SrPdSn2 [Cmcm] by DFT (r2SCAN) → average interband contribution to Im(ε) in the 800–2500 nm range 20
NbSn2Cl8 [C2/m] by hybrid DFT (HSE06) → maximum absolute local magnetic moment on Nb (atomic-sphere integration) 0.61 μ_B
NbMnRu2 [Fm-3m] by DFT (r2SCAN) → intraband plasma frequency 4.08 eV, v_F,rms 3.42 ×10⁵ m/s, ρ_0 × λ 11.5 ×10⁻¹⁶ Ω m²
HgCs4As2 [R-3m] by r2SCAN+rVV10 → electron effective mass in the ab plane 0.32 m0, c-axis electron effective mass 0.29 m0
BaNbB2O6 [R-3] by r2SCAN shifted to the HSE06 gap → calculated absorption edge offset above E_g 0.20 eV, optical absorption edge at 10 μm⁻¹ (direct transitions only) 2.15 eV, α_direct at λ = 589 nm 2.2 per μm, ideal solar cell efficiency for a 0.5 μm thick absorber with direct absorption only 16.8 %
PtYGe [Pnma] by DFT (r2SCAN) → C_abs/V of a small sphere in water (400–700 nm) 16 μm²/μm³, C_abs/V of a small sphere in water (700–1350 nm) 7.9 μm²/μm³
UK3O4 [P2/c] by r2SCAN+U shifted to the HSE06 gap → long-wavelength refractive index 1.77, ε_inf 3.15, RI at 589 nm 1.81, static electronic birefringence 0.075, birefringence at 589 nm 0.081, ν_d 36
orthorhombic silicon diphosphide [Pnma] by r2SCAN+rVV10 → CBM effective mass 0.40 m0